Simulation summary

* (001)-oriented Mg5Rh6Cu surface (Immm), 19.4 Å film: WC WF 3.96 eV
* SrAg2GaSi, film with its surfaces parallel to the (100) planes, about 9 Å thick (on the ordered crystal's own axes), with Pd for the outermost Ag: DFT-HSE06 (remark: doubtful) WF 3.51 eV
* (11-20)-oriented Ge3Si6C surface (R3m), 5.6 Å film: DFT-r2SCAN (remark: doubtful: the cells may differ in a second way, such as a distortion that only some of them made, so their differences needn't come from the stated change) WF 5.02 eV
* (11-20)-oriented Mn2ZnC surface (R3m), 8.4 Å film: DFT-HSE06 (remark: doubtful) WF 4.06 eV
* (110)-oriented Ta3TiVC5 surface (I4mm), 4.4 Å film: DFT-PBEsol WF 3.52 eV
* Cu3Si, (0001) film, about 8 Å thick, with Pd for the outermost Cu: DFT-HSE06 (remark: doubtful) WF 4.95 eV
* (11-20)-oriented Sc2In2S surface (R-3m), 5.2 Å film: r2SCAN+SOC WF 3.62 eV
* Co2PtNi8 (C2/m), (001) surface, 10.7 Å film: HISS WF 3.89 eV
* SrAu2AgGe, (010) film, about 9 Å thick ({100} on the underlying tetragonal axes): DFT-r2SCAN WF 3.59 eV
* (100)-oriented ZrIr2In surface (I4/mmm), 4.3 Å film: DFT-r2SCAN WF 4.06 eV
* Ti2Ga3 (P4/m), (110) surface, 17.6 Å film: DFT (LDA) WF 3.88 eV
* (11-20)-oriented AgCu3 surface (R-3m), 6.6 Å film: r2SCAN+D3(BJ)-ATM WF 4.26 eV